- Ti2SiO6 (C2): GW (G0W0@HSE06) calculated Eg 7.00 eV
- Li2SiSe3 (Cc): HSE06 calculated Eg 3.58 eV